gallium nitride, (Ga_i + B_Ga) complex, charge 0, spin 1/2, about Cs symmetry, nucleus: Ga with 3 N at 1.94 to 1.95 Å and 1 B at 2.00 Å, 2.99 Å from the atom with the most spin by r2SCAN on HSE06 geometries (remark: the isotropic part lacks core polarization; in a test radical the isotropic part was over 25% off the all-electron value) → isotropic ⁶⁹Ga hyperfine coupling a 719 MHz, axial ⁶⁹Ga hyperfine coupling b (A∥ = a + 2b) 45.1 MHz
gallium phosphide, (Zn_Ga + Zn_Ga) complex, charge -1, spin 1/2, about C2v symmetry, nucleus: Ga with 4 P at 2.32 to 2.37 Å, 2.32 Å from the atom with the most spin, mean of 2 alike by r2SCAN on HSE06 geometries (remark: probably depends on the cell's size; the isotropic part lacks core polarization; in a test radical the isotropic part was over 25% off the all-electron value) → isotropic ⁶⁹Ga hyperfine coupling a -29.6 MHz, axial ⁶⁹Ga hyperfine coupling b (A∥ = a + 2b) -0.98 MHz